Simulation summary

Formula, Method, Remark, Result
amorphous Fe70P18Si7B5, r²SCAN, a learned potential made the glass, material density 6.83 g/cc
a-La0.52Hf0.48O1.74, r2SCAN+rVV10, a learned potential made the glass, minimum thermal conductivity κ_min at room temperature from the Cahill model 0.74 W/(m K); Cahill minimum lattice thermal conductivity κ_min at high temperature 0.80 W/(m K); longitudinal elastic wave speed 4.32 km/s; transverse elastic wave velocity 2.20 km/s
a-Hf0.48Nb0.22La0.2Ti0.1O2.01, r2SCAN+rVV10, a learned potential made the glass, mean Born effective charge of hafnium 5.10 e; mean Born effective charge of lanthanum 4.39 e; mean Born effective charge of niobium 5.68 e; mean Born effective charge of oxygen -2.52 e; mean Born effective charge of titanium 4.62 e
a-Ti0.56Al0.3Ge0.14O1.85, r2SCAN+rVV10, a learned potential made the glass, material density 3.851 g/cc; Young modulus 118.042 GPa; average cation coordination number 5.140; average bond length d_avg 1.895 angstrom; formation energy E_f -3.032 eV per atom
amorphous Zn57Sn29Mg14 oxide, r²SCAN, a learned potential made the glass, ε_s 14.213
B16Co60Hf19Si5 metallic glass, r²SCAN, a learned potential made the glass; this method failed its lab check, lattice thermal conductivity at room temperature 0.58 W/(m K)
a-In0.67Mg0.19W0.14O1.615, r2SCAN+rVV10, a learned potential made the glass, mean Born effective charge of indium 3.31 e; mean Born effective charge of magnesium 2.15 e; mean Born effective charge of oxygen -2.12 e; mean Born effective charge of tungsten 5.67 e
amorphous Sb36Te34Se30, r2SCAN+rVV10, a learned potential made the glass, "constant-volume specific heat (harmonic approximation, 100 K) 0.183 J/(g K); constant-volume specific heat (harmonic approximation, 150 K) 0.204 J/(g K); constant-volume specific heat (harmonic approximation, 200 K) 0.212 J/(g K); constant-volume specific heat (harmonic approximation, 250 K) 0.217 J/(g K); constant-volume specific heat (harmonic approximation, 300 K) 0.219 J/(g K); constant-volume specific heat (harmonic approximation, 400 K) 0.221 J/(g K)"
amorphous Sb45Ag5Se50, r2SCAN+rVV10, a learned potential made the glass, "constant-volume specific heat (harmonic approximation, 500 K) 0.247 J/(g K); constant-volume specific heat (harmonic approximation, 600 K) 0.248 J/(g K)"
a-La0.3Si0.28Al0.27Mg0.15O1.565, r²SCAN, a learned potential made the glass, ε_s 11.739
a-Se0.5As0.3Te0.2, r2SCAN+rVV10, a learned potential made the glass, electronic dielectric constant ε_el 9.86; ε(0) 15.2
a-Bi0.55Te0.45O1.725, r2SCAN+rVV10, a learned potential made the glass, mean Born effective charge of bismuth 4.27 e; mean Born effective charge of oxygen -2.37 e; mean Born effective charge of tellurium 3.88 e